DFT results

crystal, space group, case, functional, result
Sr3Ga2Al2, "C2/m, No. 12", "Zn on the Al site (Zn_Al), substitution level 1/8", HSE06 hybrid DFT, DOS near EF (about ±0.4 eV) 0.495 states/eV per atom
Th2Al2C3, Pnnm, "Ba substituting for Th, 1 in 8", DFT (PBEsol), DOS near EF (about ±0.4 eV) 0.335 states/eV per atom
Y2PdAg, P4/mmm, "neutral C interstitial, 32-atom cell", DFT (PBEsol), DOS near EF (about ±0.4 eV) 0.685 states/eV per atom
rock-salt lutetium monoselenide, -, -, HSE06 hybrid DFT, DOS near EF (about ±0.4 eV) 0.370 states/eV per atom
Sr2Mg2SiGe, P4mm, "neutral N interstitial, 24-atom cell", r2SCAN meta-GGA, DOS near EF (about ±0.4 eV) 0.246 states/eV per atom
L11 PtCu, -, "Cr on the Cu site (Cr_Cu), substitution level 1/16", HSE06 hybrid DFT, DOS near EF (about ±0.4 eV) 0.383 states/eV per atom; spin polarization P close to the Fermi level 9.14 %; largest local spin magnetic moment μ_spin 3.555 μB
Mg9In2Al, P4/mmm, "neutral Mg vacancy (site 1 of 4), 48-atom cell", HSE12s, DOS near EF (about ±0.4 eV) 0.372 states/eV per atom
K4W2OCl10, Fmmm, -, DFT-LDA, DOS near EF (about ±0.4 eV) 0.608 states/eV per atom
ZrTe (zirconium monotelluride), "P-6m2, No. 187", "Hf on the Zr site (Hf_Zr), substitution level 1/18", r2SCAN meta-GGA, DOS near EF (about ±0.4 eV) 0.220 states/eV per atom
Y2Ni4SnGe3, "P-4m2, No. 115", -, HSE06 hybrid DFT, DOS near EF (about ±0.4 eV) 0.391 states/eV per atom
Sc8C3O, "R-3m, No. 166", "In on the Sc site (In_Sc) (next to 3 C), substitution level 1/16", r2SCAN+SOC, DOS near EF (about ±0.4 eV) 0.625 states/eV per atom
BaPtCu, "P-6m2, No. 187", "Ni on the Pt site (Ni_Pt), substitution level 1/8", OFR2, DOS near EF (about ±0.4 eV) 0.464 states/eV per atom
Hf2ZrCr2N5, "R-3m, No. 166", "neutral Hf antisite on the Zr site (Hf_Zr), periodic cell with 40 atoms", r2SCAN+rVV10, DOS near EF (about ±0.4 eV) 0.279 states/eV per atom; spin polarization P close to the Fermi level 3.27 %; M_tot per cell 21.85 μB; largest local spin magnetic moment μ_spin 2.577 μB
Ca4MgIn3, "R-3m, No. 166", "Sn on the In site (Sn_In) (14-fold site), substitution level 1/12", rMS-RPBEl, DOS near EF (about ±0.4 eV) 0.458 states/eV per atom
CaMgZn2Al2, "P-3m1, No. 164", "Ga on the Zn site (Ga_Zn), substitution level 1/12", mBEEF, DOS near EF (about ±0.4 eV) 0.359 states/eV per atom
RuIrPd, "P3m1, No. 156", -, optPBE-vdW, DOS near EF (about ±0.4 eV) 1.079 states/eV per atom